Simulation summary

rev-vdW-DF2 gives the band of the antisymmetric C-H stretch of CH3 bonded to N (mixed with the symmetric C-H stretch of CH3 bonded to C; the lower in wavenumber of 2 such; one mode per cell) at the reacting site after the step O-H* + (O)2Hf(NEtMe)2* → (O)3Hf(NEtMe)* + HNEtMe (earlier: Hf(NEtMe)4 binds at O-H and loses NEtMe as HNEtMe, then the grafted group loses NEtMe as HNEtMe to another O-H) on amorphous SiO2 with 4.1 OH per nm² (1.5 nm² cell) (remark: not checked against measurements; one small patch, and a learned potential made the glass; the product may have lower forms) an IR band intensity per simulation cell (electric field along the surface normal) of 0.1 km/mol.
PBEsol gives the band of the twist of GeH2 bonded to two Ge (one mode per cell) at the reacting site after the step Ge2H6(g) → Ge2H5* + H* (at the two atoms of one dimer (bare Ge and bare Ge)) on clean 2×1-reconstructed Si(001) surface (slab model with a cell area of 2.4 nm²) (remark: not checked against measurements; the product may have lower forms) an IR band intensity per simulation cell (electric field along the surface normal) of 0.8 km/mol.